Task: estimate the r²SCAN+rVV10, against HSE06's band edges result for a substitutional Sb impurity at the Te site (Sb_{Te}) in orthorhombic Be3K2Te4 [C222, No. 21].
Answer: donor CTL below the CB minimum 2.03 eV, E_A − E_V 1.22 eV and deepest defect transition level, from the nearer of the VBM and CBM 1.22 eV

Task: estimate the r²SCAN+rVV10, against HSE06's band edges result for H in an interstitial position (H_{i}) in monoclinic AgCl6Rb2Sb [P21/c, No. 14].
Answer: donor CTL below the CB minimum 1.47 eV, defect acceptor level above the valence band edge 1.03 eV and deepest defect transition level, from the nearer of the VBM and CBM 1.03 eV

Q: What does a hydrogen-like model (on r²SCAN's band mass) give for H in an interstitial position (H_{i}) in rhombohedral InNaSe2 [R-3m, No. 166] (remark: a hydrogen-like estimate)?
A: The donor CTL below the CB minimum is 0.02 eV and the deepest defect transition level, from the nearer of the VBM and CBM is 0.02 eV.

Task: estimate the r²SCAN+rVV10, against HSE06's band edges result for H in an interstitial position (H_{i}) in rhombohedral LaNaTe2 [R-3m, No. 166].
Answer: donor CTL below the CB minimum 1.12 eV, acceptor level of interstitial hydrogen above the valence-band maximum 0.89 eV and deepest defect transition level, from the nearer of the VBM and CBM 0.89 eV

Task: estimate the r²SCAN, against HSE06's band edges result for H in an interstitial position (H_{i}) in orthorhombic O3Rb2Sn2 [Cmcm, No. 63].
Answer: donor CTL below the CB minimum 1.14 eV, acceptor level of interstitial hydrogen above the valence-band maximum 1.13 eV and deepest defect transition level, from the nearer of the VBM and CBM 1.13 eV

Task: estimate the r²SCAN+rVV10, against HSE06's band edges result for P on S's site in NaYS2 [R-3m].
Answer: donor CTL below the CB minimum 2.70 eV, defect acceptor level above the valence band edge 1.30 eV and deepest defect transition level, from the nearer of the VBM and CBM 1.30 eV

Task: estimate the r²SCAN+rVV10, against HSE06's band edges result for P on S's site in YAlS3 [Pnma].
Answer: donor CTL below the CB minimum 1.98 eV, E_A − E_V 1.21 eV and deepest defect transition level, from the nearer of the VBM and CBM 1.21 eV

Q: What does r²SCAN+rVV10, against HSE06's band edges give for H in an interstitial position (H_{i}) in vacancy-ordered double perovskite HfI6Rb2?
A: The donor CTL below the CB minimum is 1.35 eV, the defect acceptor level above the valence band edge is 1.61 eV and the deepest defect transition level, from the nearer of the VBM and CBM is 1.35 eV.

Q: What does r²SCAN, against HSE06's band edges give for a vacant O site (Va_{O}) in trigonal barium zincate (BaZnO2) [P3121, No. 152]?
A: The donor CTL below the CB minimum is 1.52 eV and the deepest defect transition level, from the nearer of the VBM and CBM is 1.92 eV.

Task: estimate the r²SCAN, against HSE06's band edges result for H in an interstitial position (H_{i}) in α-rhodium(III) oxide.
Answer: donor CTL below the CB minimum 0.33 eV and deepest defect transition level, from the nearer of the VBM and CBM 0.33 eV

Task: estimate the r²SCAN, against HSE06's band edges result for H in an interstitial position (H_{i}) in orthorhombic HfLa2Se5 [Pnma, No. 62].
Answer: donor CTL below the CB minimum 0.66 eV, defect acceptor level above the valence band edge 0.76 eV and deepest defect transition level, from the nearer of the VBM and CBM 0.66 eV

Q: What does r²SCAN, against HSE06's band edges give for Tl on Pb's site in Pb2PdCl6 [C2/m]?
A: The donor CTL below the CB minimum is 2.16 eV, the E_A − E_V is 0.91 eV and the deepest defect transition level, from the nearer of the VBM and CBM is 0.91 eV.

Task: estimate the r²SCAN+rVV10, against HSE06's band edges result for H in an interstitial position (H_{i}) in orthorhombic LaNaSe4Si [Ama2, No. 40].
Answer: donor CTL below the CB minimum 1.27 eV, defect acceptor level above the valence band edge 1.52 eV and deepest defect transition level, from the nearer of the VBM and CBM 1.27 eV

Q: What does r²SCAN+rVV10, against HSE06's band edges give for a substitutional P impurity at the S site (P_{S}) in orthorhombic Li2S3Si [Cmc21, No. 36]?
A: The donor CTL below the CB minimum is 3.21 eV, the E_A − E_V is 1.72 eV and the deepest defect transition level, from the nearer of the VBM and CBM is 1.72 eV.

Task: estimate the r²SCAN+rVV10, against HSE06's band edges result for H in an interstitial position (H_{i}) in orthorhombic Cu2GeSe4Sr [Ama2, No. 40].
Answer: donor CTL below the CB minimum 0.89 eV, defect acceptor level above the valence band edge 0.81 eV and deepest defect transition level, from the nearer of the VBM and CBM 0.81 eV

Q: What does r²SCAN, against HSE06's band edges give for interstitial H in Li5NBr2 [Immm]?
A: The donor CTL below the CB minimum is 0.62 eV, the defect acceptor level above the valence band edge is 2.71 eV and the deepest defect transition level, from the nearer of the VBM and CBM is 0.62 eV.